DFT results

Calculations on a full inhibitor layer of HCOOH (bound by HCOOH + NH2* → CHO2* + NH3) on amorphous Si3N4 film surface with NH2 and NH site densities of 4.3 and 4.3 nm⁻², respectively (1.16 nm² cell, 4.3 molecules per nm²) with r2SCAN+rVV10 (remark: one patch of a glass that a learned potential made; the slab has a lower form) yield an average length of the O–Si bonds anchoring the molecules to the surface of 1.68 Å, a mean charge of a molecule's largest adsorbed fragment from Bader analysis of -0.86 e and a change in cell dipole moment relative to the uninhibited surface, positive with the positive end outward of -1.02 e Å. Calculations on a full inhibitor layer of ethanol (bound by EtOH + OH* → C2H5O* + H2O) on OH-terminated amorphous SiO2 (4.1 OH nm⁻²) (1.45 nm² cell, 3.4 molecules per nm²) with r2SCAN+rVV10 (remark: one patch of a glass that a learned potential made; the slab has a lower form; this layer may not form) yield an average length of the O–Si bonds anchoring the molecules to the surface of 1.61 Å, a mean charge of a molecule's largest adsorbed fragment from Bader analysis of -0.82 e and a change in cell dipole moment relative to the uninhibited surface, positive with the positive end outward of 0.59 e Å.